Simulation summary

Formula  Symmetry  Case  lab value  Functional  Remark  Result
Al3As4In3N2  P3m1, trigonal  at 1 GPa  -  DFT (PBEsol)  -  relative volume variation -1.277 %
ordered Hf0.5Ti0.5O2  Pmmn, orthorhombic  -  Hf0.5Ti0.5O2 (Pbcn): density = 7.21 g/cm³  DFT (PBE)  -  theoretical density 7.436 g/cm3; mean distance to the closest neighbouring atom 1.980 angstrom; length of lattice vector a 3.460 angstrom; unit-cell parameter b 3.551 angstrom; unit cell dimension c 10.55 angstrom; mean bond length between the Ti site and its 4 nearest neighbours 1.950 angstrom
In3GaSe4  P3m1  +2% uniaxial strain along [11-20], other dimensions held  -  PBE+D3(BJ)  doubtful: the gap is so narrow that the bands may be inverted  orientationally averaged effective hole mass (harmonic average) 0.089 mₑ
Ge2Si  Pmn21  -  -  DFT (PBE)  -  speed of sound (shear waves, polycrystal) 3.520 km s⁻¹; Debye temperature (elastic) 408.2 K
ordered Sn0.5Si0.5Se2  C2, monoclinic  -  -  HSE06@PBE  -  calculated smallest valence-to-conduction band gap at the same k-point 1.790 eV
VPtSe2Te2  P3m1  -  -  rev-vdW-DF2  -  cell volume per atom 23.3 Å³/atom
Ge3N8SiSn2  C2/m, monoclinic  -  -  DFT (PBE)  -  heat of formation 0.06 eV atom⁻¹
GePb2Se3  P3m1, trigonal  P3m1 order with 33% unlike pairs  -  PET-MAD-S 1.6 (machine-learned potential)  -  heat of formation -0.48 eV atom⁻¹